Si2N• center near the Si3N4/Si(001) interface, 3.0 Å into the amorphous Si3N4 from interface 1, total charge 0, reaction: N-H + H′2 → N-H′ + HH′ | r2SCAN + harmonic transition-state theory (remark: one path at one site in one model; the products have a lower arrangement; only H's modes are counted; no tunnelling; not checked against measurements) | ratio of reverse rate constants for H and D, kr(H)/kr(D), at 125 °C: 3.0 | ratio of reverse rate constants for H and D, kr(H)/kr(D), at 400 °C: 2.6
a Si dangling bond (backed by two O and one Ge) near the interface of SiO2 on Ge(001), 1.1 Å into the amorphous SiO2 from interface 2, total charge 0, reaction: Si• + HCl → Si-Cl + H | r2SCAN + harmonic transition-state theory (remark: one path at one site in one model; the products have a lower arrangement; only H's modes are counted, with one too many at the saddle; no tunnelling; not checked against measurements) | ratio of reverse rate constants for H and D, kr(H)/kr(D), at 125 °C: 0.7 | ratio of reverse rate constants for H and D, kr(H)/kr(D), at 400 °C: 0.8
an O vacancy near the interface of Al2SiO5 on GaN(0001), 2.4 Å into the amorphous Al2SiO5 from interface 1, the Ga face, (0001), of GaN against Al2SiO5, total charge +1, reaction: among the atoms of Si-H-Si, a step that breaks O-Al, O-Si, O-Al and Si-H and forms O-H, Al-O and Si-Si | r2SCAN + harmonic transition-state theory (remark: one path at one site in one model; a more direct path may be much lower; the products have a lower arrangement; only H's modes are counted; no tunnelling; not checked against measurements) | ratio of reverse rate constants for H and D, kr(H)/kr(D), at 125 °C: 2.4 | ratio of reverse rate constants for H and D, kr(H)/kr(D), at 400 °C: 1.8
an O vacancy near the interface of SiO2 on the polar faces of 4H-SiC, 3.1 Å into the amorphous SiO2 from interface 1, the Si face, (0001), of 4H-SiC against SiO2, total charge 0, reaction: Si-Si + NH3 → Si-NH2 + H-Si | r2SCAN + harmonic transition-state theory (remark: one path at one site in one model; the bonds that change differ from those named; an end point may not be fully relaxed; the products have a lower arrangement; only H's modes are counted, with one too many at the saddle; no tunnelling; not checked against measurements) | ratio of reverse rate constants for H and D, kr(H)/kr(D), at 125 °C: 0.7 | ratio of reverse rate constants for H and D, kr(H)/kr(D), at 400 °C: 0.8